DFT results

| Formula | Symmetry | Theory | Result |
|---|---|---|---|
| cubic CuTi2Zn | #225 | DFT (r2SCAN) | real part of the relative permittivity at 633 nm 3.8; optical dielectric constant (imaginary part, 633 nm) 18 |
| monoclinic Ac2K3S6Y | #12 | hybrid DFT (HSE06) | calculated energy band gap 3.62 eV |
| cubic CdF6Fr2Na | #225 | DFT (r2SCAN) | real part of the relative permittivity at 633 nm -0.30; optical dielectric constant (imaginary part, 633 nm) 3.8 |
| triclinic CrO12W3 | #1 | DFT (r2SCAN) | me* at 17° from [011] 3.2 m0; electron eff. mass (12° off the (100) normal) 5.8 m0; me* at 7° from [01−1] 9.0 m0 |